Simulation summary

[r2SCAN] testibiopalladite (PdSbTe), (100) surface plane: surface energy per unit area = 0.43 J/m^2
[VASP (PBE, rigid bands)] H|Si5|H at −1.2% strain with 8×10¹² holes per cm²: Stark shift ΔE_g = -48 meV
[our DFT code (PBEsol)] TiN: the TiN(001) surface with 1 O and 2 H added, and 1 Ti removed, structure 0c7be3: E − E_initial = -0.95 eV
[r2SCAN] Li₄V₂O₅ (space group C2/m): magnetization M = 0.00 Bohr magnetons per atom